At the HSEsol level, CrB-type TaB (-0.8% equibiaxial strain in (001)) (remark: without LO-TO splitting) shows a top optical phonon of 618 cm⁻¹. According to PBEsol, NiGaAs (#129) (remark: without LO-TO splitting) has a top optical phonon of 249 cm⁻¹. According to HSE06, Ni3Al (Fm-3m) (remark: without LO-TO splitting) has a top optical phonon of 322 cm⁻¹. According to SevenNet-l3i5 (machine-learned potential), V2Co3 (I4/mmm) (at 4 GPa) (remark: without LO-TO splitting) has a top optical phonon of 306 cm⁻¹. At the BEEF-vdW level, In2Bi2Se5 (P-3m1) (-1.5% biaxial strain in the (0001) plane) (remark: without LO-TO splitting) shows a top optical phonon of 166 cm⁻¹. According to SevenNet-0+D3(BJ) (machine-learned potential), Ba₂Sr₂P₂O (#139) (+1% equibiaxial strain in (001)) (remark: without LO-TO splitting) has a top optical phonon of 282 cm⁻¹. At the r2SCAN+D3(BJ) level, HfZr₂Se₃Te₃ (#156) (under 3 GPa pressure) (remark: without LO-TO splitting) shows a top optical phonon of 257 cm⁻¹. According to PBEsol, Si2Ge3C (Imm2) (+1% biaxial strain in the (001) plane, other dimensions held) (remark: without LO-TO splitting) has a top optical phonon of 631 cm⁻¹. At the PET-OMAD-S (machine-learned potential) level, AgCu₈ (#139) (+1.6% equibiaxial strain in (001)) (remark: without LO-TO splitting) shows a top optical phonon of 251 cm⁻¹. At the CHGNet 0.3.0 (machine-learned potential) level, Ba₂RuZnO₆ (#225) (-1% strain applied along the [111] axis) (remark: not the ground state; without LO-TO splitting) shows a top optical phonon of 689 cm⁻¹. At the SevenNet-0 (machine-learned potential) level, CoPt₂NiSi₂ (#160) (remark: doubtful: it relaxed to a cell whose proportions differ from the given one's by over 8%; without LO-TO splitting) shows a top optical phonon of 349 cm⁻¹. At the Stillinger-Weber (force field) level, Zn₈S₆TeSe (#6) (remark: without LO-TO splitting) shows a top optical phonon of 454 cm⁻¹. According to PET-OMat-S+D3(BJ) (machine-learned potential), InAl₅P₆ (#21) (remark: without LO-TO splitting) has a top optical phonon of 451 cm⁻¹. According to PBEsol, CdCu2SiS4 (Pmn21) (on the lattice of MnCu2SiS4) (remark: without LO-TO splitting) has a top optical phonon of 542 cm⁻¹. At the rVV10 level, HfZrPtSe₆ (#156) (remark: without LO-TO splitting) shows a top optical phonon of 246 cm⁻¹. According to r²SCAN, Sr₂SnO₄ (#64) (-2% equibiaxial strain in (100)) (remark: without LO-TO splitting) has a top optical phonon of 784 cm⁻¹. According to PET-OMat-S (machine-learned potential), Ti₈Fe₂ZnCd (#139) (remark: without LO-TO splitting) has a top optical phonon of 330 cm⁻¹. According to PBEsol, ordered HgS₀.₂₅Se₀.₇₅ (#160) (remark: without LO-TO splitting) has a top optical phonon of 246 cm⁻¹. At the HSE06 level, Ba₄GeP (#123) (remark: without LO-TO splitting) shows a top optical phonon of 184 cm⁻¹. At the PBEsol level, Mg2Zn2SSe3 (P3m1) (remark: without LO-TO splitting) shows a top optical phonon of 367 cm⁻¹. At the HSE06 level, Zr₄PdAg (#65) (remark: without LO-TO splitting) shows a top optical phonon of 228 cm⁻¹. At the PBEsol level, Mg₃Cu₂In (#123) (remark: without LO-TO splitting) shows a top optical phonon of 265 cm⁻¹. At the vdW-DF3-opt1 level, YScCdAg (#216) (remark: without LO-TO splitting) shows a top optical phonon of 168 cm⁻¹. According to SOGGA11, K2TeBr4I2 (I4/m) (remark: without LO-TO splitting) has a top optical phonon of 188 cm⁻¹.